{"compound": "Rb3K2AgBiSb", "space_group": "R3m", "method": "HSE06", "theoretical band gap [eV]": 0.95}
{"compound": "tetragonal Cs3 Rb1 S2", "space_group": "P-4m2", "method": "r2SCAN0", "theoretical band gap [eV]": 3.59}
{"compound": "tetragonal Ag1 Ga1 Se2", "space_group": "P-4m2", "system": "+1.6% strain applied along the [110] axis", "measured": "unstrained Ag1 Ga1 Se2 (I-42d): band gap 1.83 eV (direct)", "method": "HSE06", "theoretical band gap [eV]": 0.90}
{"compound": "tetragonal Hf1 Ru2 Sb2 Zr1", "space_group": "P-4m2", "system": "+2.4% strain applied along the [110] axis", "method": "HSE06", "theoretical band gap [eV]": 0.00}
{"compound": "trigonal Al2 Ni1 Rh1", "space_group": "P3m1", "method": "rSCAN", "theoretical band gap [eV]": 0.00}
{"compound": "tetragonal Pt1 Rh1 V2", "space_group": "P4/mmm", "method": "HISS", "theoretical band gap [eV]": 0.00}
{"compound": "tetragonal Fr2 H3 Rb1", "space_group": "I4/mmm", "system": "-3% (100) biaxial strain, out-of-plane dimension fixed", "method": "HSEsol+SOC", "theoretical band gap [eV]": 2.78}
{"compound": "cubic S2 Sn1", "space_group": "Fd-3m", "measured": "S2 Sn1 (berndtite, P-3m1): band gap 2.1 eV", "method": "r²SCAN", "theoretical band gap [eV]": 1.53}
{"compound": "tetragonal B1 N1 Ta4", "space_group": "I-4m2", "method": "AM05", "theoretical band gap [eV]": 0.00}
{"compound": "Sr4SeS3", "space_group": "Cmmm", "method": "HISS+SOC", "theoretical band gap [eV]": 3.62}
{"compound": "tetragonal Al3 Ir4 W1", "space_group": "P4/mmm", "system": "keeping the WCu4Al3 lattice", "method": "HSE12+SOC", "remark": "doubtful: it relaxed to a cell whose proportions differ from the given one's by over 8%", "theoretical band gap [eV]": 0.00}
{"compound": "tetragonal Ag1 Cd1 Cu1 Ge1 S4", "space_group": "I-4", "method": "r²SCAN", "theoretical band gap [eV]": 0.70}
{"compound": "stannite-type Ag2ZnSnS4", "method": "B3PW91", "theoretical band gap [eV]": 1.69}
{"compound": "tetragonal Al1 Ga1 Ge2 Ta8", "space_group": "P422", "method": "HISS+SOC", "theoretical band gap [eV]": 0.00}
{"compound": "MgCN2", "space_group": "Pnma", "method": "DD-r2SCANH", "theoretical band gap [eV]": 7.22}
{"compound": "monoclinic S3 Sn2 Sr1", "space_group": "C2/m", "method": "RS-DDH", "theoretical band gap [eV]": 1.02}
{"compound": "hexagonal H6 Hf1 K2", "space_group": "P-62m", "system": "ε_biax = +0.5% in the (0001) plane", "method": "N12-SX", "theoretical band gap [eV]": 4.99}
{"compound": "rhombohedral F6 Ni1 Zr1", "space_group": "R-3m", "system": "keeping the PdZrF6 lattice", "method": "HSE06", "theoretical band gap [eV]": 6.29}
{"compound": "orthorhombic Al3 As1 P2", "space_group": "Pmn21", "method": "r²SCAN", "theoretical band gap [eV]": 1.64}
{"compound": "rhombohedral C1 Mo1 N1 Nb1", "space_group": "R3m", "method": "HSE06", "theoretical band gap [eV]": 0.00}
{"compound": "Rb2NaCaF6", "space_group": "Fm-3m", "system": "at 6 GPa", "method": "PBEsol", "remark": "doubtful: a missing or small moment may come from starting with too little spin, or none", "theoretical band gap [eV]": 0.00}
{"compound": "trigonal Lu2 O2 Te1", "space_group": "P-3m1", "method": "HISS+SOC", "theoretical band gap [eV]": 0.98}
{"compound": "monoclinic Cd1 I4 Nb1", "space_group": "C2/m", "method": "BEEF-vdW", "theoretical band gap [eV]": 0.00}
{"compound": "rhombohedral Co1 Ni1 O2", "space_group": "R-3m", "method": "r2SCAN-L", "theoretical band gap [eV]": 0.00}